First-principles data

When InZn in #227 is calculated with PET-OMAD-S (machine-learned potential), the volume is 20.6 A^3/atom.

When AuPd in I41/amd is calculated with LDA, the volume is 15.4 A^3/atom.

When Hf4TaW3Si4 in #121 (-0.75% (001) biaxial strain) is calculated with MACE-MPA-0 (machine-learned potential), the volume is 17.0 A^3/atom.

When Ga2AsSb in Pmn21 is calculated with SCAN, the volume is 25.6 A^3/atom.